- Sb on the Si site at the Si-terminated NiSi2(111)/Si-terminated 3C-SiC(111) coincidence interface, interfacial solute density of one atom per 1.13 nm², 9:13 surface cells in coincidence at 13.9°, SiC side strained by 2.9% and 2.9%: r2SCAN meta-GGA (remark: not checked against measurements; an idealized interface, with no sites tried inside the SiC; the conductor would break within itself first; includes a transfer of charge that parted faces wouldn't have) bulk-to-surface segregation energy (substitutional in NiSi2 to the SiC fracture face, negative when the surface is preferred) -3.58 eV